Calculated properties

hcp Ti, under an applied pressure of 9 GPa by GFN1-xTB (tight binding) (remark: without LO-TO splitting) => highest optical phonon frequency at Γ 324 cm-1
Al5 Cu1 Mo1 W1 (No. 123) by PBEsol (remark: without LO-TO splitting) => highest optical phonon frequency at Γ 393 cm-1
InBNAs (R3m) by PBEsol (remark: without LO-TO splitting) => highest optical phonon frequency at Γ 836 cm-1
La1 Zn1 (No. 221), (110) in-plane biaxial strain of -1% by PBEsol (remark: without LO-TO splitting) => highest optical phonon frequency at Γ 130 cm-1